Simulation summary

Formula  Symmetry  System  Functional  Result  lab value
spinel CdCr2Se4  Fd-3m  +2% uniaxial strain along [111], other dimensions held  WC  largest atomic spin magnetic moment 3.272 μB  -
orthorhombic BaPbPBr  Pmm2, No. 25  -  PBEsol  formation enthalpy -0.78 eV atom⁻¹  -
rock-salt gallium(III) nitride  -  -  GFN1-xTB (tight binding)  arithmetic mean of the Voigt and Reuss shear moduli 65.85 GPa; E_VRH 165.8 GPa; stiffness matrix element C11 208.8 GPa; stiffness matrix element C12 67.39 GPa; stiffness matrix element C44 62.80 GPa; VRH Poisson's ratio 0.259  GaN (P63mc): shear modulus = 118 GPa, Young's modulus = 295 GPa (nanoindentation), Poisson's ratio = 0.23 (biaxial strain, survey of literature data, x-ray lattice strain)
monoclinic Se5Te  C2, No. 5  under biaxial strain of -1.5% in the (010) plane  LDA  energy relative to the unstrained structure 3.247 meV per atom; average in-plane stress (tensile positive) -1.446 GPa  -
tetragonal ScGaN2  P4/mmm, No. 123  same cell size and shape as ScAlN2  PET-OMat-S (machine-learned potential)  arithmetic mean of the Voigt and Reuss shear moduli 152.0 GPa; E_VRH 375.8 GPa; stiffness matrix element C11 465.6 GPa; stiffness matrix element C12 109.0 GPa; stiffness matrix element C13 143.3 GPa; stiffness matrix element C33 417.1 GPa  -
orthorhombic WMo  Cmmm, No. 65  -  SCAN  average DOS within approximately ±0.2 eV of the Fermi level 0.476 states/eV per atom; Fermi-surface average of vF 8.225 10⁵ m/s  -
trigonal GaAlP2  P3m1, No. 156  ε_[0001] = +0.8%, uniaxial  PBE  hole effective mass mh* harmonically averaged over directions 0.310 m₀  -
rhombohedral LuAP  R3c, No. 161  under biaxial strain of +0.8% in the (0001) plane  rSCAN  calculated band gap 5.86 eV  -